First-principles data

transition-state theory on ωB97M-V//r2SCAN+rVV10 gives the etch step (*O)2SiF2 + HF(g) + HF(g) → (*O)SiF3 + *OH + HF(g) (HF breaking the Si-O back bond, with a second HF as the proton's relay; once the site has reacted with 1 HF) on α-cristobalite SiO2(101) with 4.9 single silanols per nm² (1.63 nm² cell) (remark: r2SCAN+rVV10 missed its lab check on barriers; a higher saddle may lie on the way) a lg(k/s⁻¹) at 25 °C, reactant already adsorbed of -12.2, a lg(k/s⁻¹) at 250 °C, reactant already adsorbed of -2.0 and a lg(k/s⁻¹) at 600 °C, reactant already adsorbed of 3.3. transition-state theory on HSE06-D3(BJ)//r2SCAN+rVV10 predicts that the etch step (*Ge)3GeH + HF(g) + HF(g) → (*Ge)3GeF + HF(g) + H2(g) (HF replacing H, with a second HF as the proton's relay) on (111)-oriented germanium in which every top surface atom carries one H atom (1.25 nm² slab model) (remark: r2SCAN+rVV10 missed its lab check on barriers) has a log10 of the rate constant in s⁻¹ for passage from the adsorbed state through the TS at 25 °C of -10.3, a log10 of the rate constant in s⁻¹ for passage from the adsorbed state through the TS at 250 °C of -0.9 and a log10 of the rate constant in s⁻¹ for passage from the adsorbed state through the TS at 600 °C of 4.0. transition-state theory on HSE06-D3(BJ)//r2SCAN+rVV10 predicts that the reaction Ge2H6(g) → GeH3* + GeH3* (dissociative adsorption; GeH3 goes to the Si atom and GeH3 to the Ge atom) at the two atoms of one dimer (bare Si and bare Ge) on H-terminated Si0.5Ge0.5(001)-(2×1) apart from the reaction site, pseudomorphically strained to Si (−2.0%) (lateral cell area of 2.36 nm²) (remark: r2SCAN+rVV10 missed its lab check on barriers; a lower path may exist; one random arrangement of the alloy) has a common logarithm of the rate constant in s⁻¹ for the adsorbed reactant to cross the barrier at 800 °C of 8.6 and a common logarithm of the rate constant in s⁻¹ for the adsorbed reactant to cross the barrier at 1000 °C of 9.2. transition-state theory on ωB97M-V//r2SCAN+rVV10 gives the etch step *Hf + *OH + HF(g) + NH3(g) → *Hf-F + H2O(g) + NH3(g) (HF turning OH into H2O, with NH3 as the proton's relay) on aminated monoclinic HfO2 (001), bearing 3.8 bridging NH2 per nm² and 3.8 bridging OH per nm² (A = 1.06 nm² per surface cell) (remark: not checked against measurements; the barrier may be largely the molecule's release from another site; the products lie above the transition state; the surface is metastable, as it has a lower form) a lg(k/s⁻¹) at 25 °C, reactant already adsorbed of 2.2, a lg(k/s⁻¹) at 250 °C, reactant already adsorbed of 6.6 and a lg(k/s⁻¹) at 600 °C, reactant already adsorbed of 9.0. transition-state theory on r2SCAN+rVV10 gives the reaction O-H* + O-Hf(C5H5)(NMe2)2* → (O)2Hf(C5H5)(NMe2)* + HNMe2 (later ligand exchange; following O-H* + HfCp(NMe2)3 → O-Hf(C5H5)(NMe2)2* + HNMe2; the grafted Hf is bonded to two O of the surface) on hydroxylated ZrO2 (monoclinic) (-111), 4.5 bridging OH/nm^2 (lateral cell area of 1.33 nm²) (remark: this method missed its lab check on barriers) a log10 k (k in s⁻¹) at 100 °C of 8.3, a log10 k (k in s⁻¹) at 200 °C of 9.1, a log10 k (k in s⁻¹) at 300 °C of 9.6 and a log10 k (k in s⁻¹) at 400 °C of 10.0. transition-state theory on HSE06-D3(BJ)//r2SCAN+rVV10 gives the reaction SiH2Cl2(g) → SiH2Cl* + Cl* (dissociative adsorption; SiH2Cl goes to the As atom and Cl to the Si atom) at the two atoms of one dimer (bare Si and bare As) on otherwise H-covered Si(001)-2×1 (2.36 nm² cell) (remark: r2SCAN+rVV10 missed its lab check on barriers; a barrierless path may exist; a lower path may exist) a common logarithm of the rate constant in s⁻¹ for the adsorbed reactant to cross the barrier at 800 °C of 9.1 and a common logarithm of the rate constant in s⁻¹ for the adsorbed reactant to cross the barrier at 1000 °C of 9.6. transition-state theory on rev-vdW-DF2//r2SCAN+rVV10 predicts that the etch step *WCl3 + *Cl → WCl4(g) (the W is an adatom, and takes Cl from the terrace) on (110) surface of tungsten carrying 3.5 Cl per nm² on the terrace (A = 1.13 nm² per surface cell) (remark: not checked against measurements; a higher saddle may lie on the way; the products lie above the transition state) has a log10 k for crossing the barrier at 25 °C (k in s⁻¹) of 3.6, a log10 k for crossing the barrier at 250 °C (k in s⁻¹) of 7.7 and a log10 k for crossing the barrier at 600 °C (k in s⁻¹) of 9.8. transition-state theory on HSE06-D3(BJ)//r2SCAN+rVV10 predicts that the reaction Ge (adatom) + Al (top layer) → Ge (top layer) + Al (adatom) (an adatom's exchange into the top layer) on clean AlN(10-10) (1.23 nm² cell) (remark: not checked against measurements) has a log10 k (k in s⁻¹) at 1100 °C of 3.7, a log10 k (k in s⁻¹) at 1350 °C of 5.1 and a log10 k (k in s⁻¹) at 1600 °C of 6.2.